Computed values

According to r2SCAN with HSE06 band edges, a missing Rh atom (v_Rh) in La2YRhO6 (lanthanum yttrium rhodium oxide) (P2_1/c, monoclinic) (remark: further charges may be stable) has a (2-/3-) charge transition level above the VBM of 0.87 eV and a (2-/3-) charge transition level below the CBM of 2.76 eV.
At the DD-RSH-CAM level, H at an interstitial site (H_i) in Ca11Al14O32 (calcium aluminum oxide) (C2, monoclinic) shows a (+/-) charge transition level above the VBM of 5.80 eV and a (+/-) charge transition level below the CBM of 1.58 eV.